Computed values

Within ωB97X-D3(BJ), the gas-phase protolysis ScCp2Cl + CH3OH → Sc(CH3O)Cp2 + HCl is found to have a Sc-Cl distance (reacting bond in the first reactant) of 2.37 Å, a Sc-Cl Mayer bond order (reacting bond in the first reactant) of 1.00, a Hirshfeld charge on the Sc in the first reactant of 0.44 e, a H-O distance (reacting bond in the second reactant) of 0.96 Å and a H-O Mayer bond order (reacting bond in the second reactant) of 0.98. A cadmium-on-titanium substitution in Ti2N (dititanium nitride) (P42/mnm, no. 136) was studied in optB86b-vdW on r²SCAN geometries (remark: not checked against measurements), where its solution energy (against bulk Cd and bulk Ti) equals 4.11 eV. the breakup of surface-bound (CH3)2NNH2 into adsorbed N(CH3)2 and NH2 fragments on the (111) face of rhodium already carrying 3.0 PF3 per square nanometer (in-plane cell area 1.01 nm²) was studied in rev-vdW-DF2 (remark: the layer rearranges into a higher form than its reference, and a lower one may exist), where its N-N distance in the transition state (breaking bond) equals 2.48 Å, its magnitude of the transition state's imaginary frequency (rigid slab) equals 115 cm-1, its net Bader charge on the adsorbate in the transition state equals -0.05 e and its zero-point correction to the forward barrier equals -0.17 eV. Within PBEsol on HSE06 geometries, a nitrogen-on-oxygen substitution neighboring an aluminum-on-zirconium substitution in monoclinic zirconia (charge -1, spin 1/2, on the O site with 3 Zr at a mean 2.09 Å, about C1 symmetry, nucleus: O with 4 Zr at 2.13 to 2.31 Å, 3.07 Å from the atom with the most spin) (remark: this charge is never the stable one) is found to have an isotropic ¹⁷O hyperfine coupling a of -3.94 MHz, an axial ¹⁷O hyperfine coupling b (A∥ = a + 2b) of -2.17 MHz, a quadrupole coupling eQVzz/h of ¹⁷O of -0.74 MHz and a net spin on the atom (in its Voronoi cell) of 0.014 electrons. Within HSE06 ΔSCF on r²SCAN geometries, a hydrogen interstitial defect neighboring an oxygen monovacancy in ZrSiO4 (zirconium silicate) (I41/amd, no. 141) (charge +1, atom: Si with 1 H at 1.52 Å and 3 O at 1.61 Å, 1.5 Å from the defect) (remark: such values missed their lab check; the H fills the vacancy; the frozen core may make Si's shifts 10 to 20% too large) is found to have a core-level Si 2p binding-energy shift (relative to the perfect crystal) of 0.44 eV. An O atom (bonded to 1 In and 3 Ga; 2.63 Å from the defect) at an O vacancy holding one H (charge +1; as H on metal; the missing O was bonded to 2 In and 2 Ga; nearest metals Ga at 2.1 Å, In at 2.2 Å, Ga at 2.4 Å, In at 2.9 Å and In at 3.4 Å) in amorphous In-Ga oxide (In:Ga = 1:1) was studied in HSE06 on r²SCAN geometries (remark: such values missed their lab check; a learned potential made the glass; the structure isn't a minimum in HSE06), where its quadrupole coupling C_Q of ¹⁷O equals 2.43 MHz. Within r²SCAN on PBEsol geometries, F randomly substituted for Ir in AlIr (Pm-3m, no. 221) (12% of Ir sites, equivalent to 6.1 per 100 total lattice sites) (remark: many defects may have changed form on relaxing; not fully relaxed) is found to have a density of states at the Fermi level of 0.16 states/(eV atom). Within r²SCAN+rVV10, a gain peak (mostly the antisymmetric N-H stretch of hydrogen-bonded NH2 bonded to Si) in the infrared difference spectrum (after less before, reacting groups only, field normal to the surface, 20 cm-1 line width) of the step N-H* + Ru(EtCp)(dmpd) → N-Ru(EtCp)* + Hdmpd (dmpd = 2,4-dimethylpentadienyl) on (0001) surface of β-Si3N4 bearing 6.0 NH2 and 6.0 NH per square nanometer (in-plane cell area of 1.5 nm²) (remark: such values missed their lab check in r2SCAN+rVV10; the product may have lower forms) is found to have a harmonic wavenumber of 3561 cm-1. Within HSE06 ΔSCF on r²SCAN+rVV10 geometries, an O atom (in CH3O; bonded to C, and to Hf of the surface) of reacted MeOH (split into CH3O (on Hf) and H (on O)) on bare a-HfO2 (at a coverage of 0.84/nm²) (remark: its lab check passed, but had no case like this; one small patch, and a learned potential made the glass; other products may be lower) is found to have a core-level O 1s binding energy (from the vacuum level of the adsorbate-free surface, calibrated to one measured line) of 535.96 eV and a core-level O 1s binding-energy shift (relative to the substrate's own line) of 0.34 eV. An O atom (neighbours Ga at 1.89 Å (which has 4 O), Ga at 1.89 Å (4 O), In at 2.27 Å (5 O), In at 2.28 Å (6 O); 2.49 Å from the defect) at an O vacancy (charge +2; the missing O was bonded to 3 In and 1 Ga; nearest metals Ga at 2.3 Å, In at 2.6 Å, In at 2.6 Å, In at 2.6 Å and Zn at 2.7 Å) in In-Ga-Zn oxide (amorphous, 4:1:1 metal atomic ratio) (broadening of 1 eV, energy axis shifted so the ZnO peak matches experiment) was studied in LAK with a full core hole on r²SCAN geometries (remark: such values missed their lab check; a learned potential made the glass), where its onset of the O K-edge absorption (where the cross-section reaches 0.25 Mb) equals 532.58 eV, its centroid of the O K-edge absorption (over 528 to 548 eV) equals 538.61 eV, its peak energy of the O K-edge absorption (1st of 2 peaks) equals 535.0 eV and its peak energy of the O K-edge absorption (2nd of 2 peaks) equals 538.9 eV. Interstitial C next to a vacancy of Rh in RhSi (P213) (in a hole beside the vacant site) was studied in r2SCAN meta-GGA, where its relaxation volume (216-site supercell) equals 8.2 Å³, its distance from the defect atom to the nearest Si atom equals 1.77 Å, its distance from the C defect atom to the center of the vacant site equals 2.25 Å and its Bader charge of the C defect atom equals -1.88 e. Within DFT-LDA, the AbBcA BaCcB to AbBcA CbAaC sliding transition in a bilayer of α-In2Se3-type In2S3 with the fourfold sides outward (ε_biaxial = -2%, registry given bottom first, anions in caps) (remark: not checked against measurements; a layer's own planes slip at some shifts, so it may keep its form only by symmetry; a change to the β form may be easier than sliding) is found to have a sliding barrier of 19.10 meV per unit cell and a sliding barrier per area of 1.570 meV/Å². Zn on Al's site next to Zn on Al's site in α-Al2O3 (R-3c) (charge 0, spin 1, about Ci symmetry, nucleus: O with 3 Al at 1.85 to 1.93 Å and 1 Zn at 2.10 Å, 2.51 Å from the atom with the most spin, mean of 2 alike) was studied in HSE06 hybrid DFT (remark: HSE06, which gave the structure, may spread the hole too far), where its principal ¹⁷O hyperfine value (smallest in size) equals 0.71 MHz, its principal ¹⁷O hyperfine value (middle in size) equals -1.29 MHz, its principal ¹⁷O hyperfine value (largest in size) equals -16.3 MHz and its core-polarization part of the isotropic ¹⁷O hyperfine coupling equals 5.06 MHz. the gas-phase ligand exchange AlH(CH3)2 + Si(CH3)3(N(CH3)2) → Al(N(CH3)2)(CH3)2 + SiH(CH3)3 was studied in PBE0-D3(BJ)//ωB97X-D3(BJ) (remark: not checked against measurements), where its activation enthalpy at 298 K (from separated reactants, singlet path) equals -19.4 kJ/mol. Within r2SCAN meta-GGA, an O atom (bonded to 2 In and 2 Ga; 2.55 Å from the defect) at interstitial H (charge -1; as a hydroxyl; nearest metals Zn at 2.4 Å, Zn at 2.6 Å, Ga at 2.7 Å, In at 2.7 Å and In at 3.0 Å) in In-Ga-Zn oxide (amorphous, 3:2:1 metal atomic ratio) (remark: not checked against measurements; a learned potential made the glass; metals trap two of the electrons, and in HSE06 such forms are almost never as stable as charge +1; includes a lasting rearrangement of the glass; without the cell's charged background, about 0.2 eV higher per unit of positive charge; with the core hole its sign may differ) is found to have an initial-state O 1s binding-energy shift (relative to its element's mean in the defect-free film) of 0.90 eV and an initial-state O 1s binding-energy shift (relative to the same atom without the defect) of -0.46 eV. an α-In2Se3-type monolayer of AlGaS2Se (S-Al-Se-Ga-S from the bottom) (the polar form is the one with its fourfold metal below, uniform polarization reversal at fixed lattice, starting with the fourfold metal below and sixfold above, s is the path length over all atoms) was studied in r²SCAN+rVV10 (remark: not checked against measurements), where its height of the middle anion above the metals' mean at s = 2.49 Å equals -0.05 Å, its height of the middle anion above the metals' mean at s = 2.82 Å equals -0.13 Å, its height of the middle anion above the metals' mean at s = 3.16 Å equals -0.20 Å, its height of the middle anion above the metals' mean at s = 3.57 Å equals -0.28 Å, its height of the middle anion above the metals' mean at s = 3.92 Å equals -0.32 Å and its height of the middle anion above the metals' mean at s = 4.25 Å equals -0.35 Å.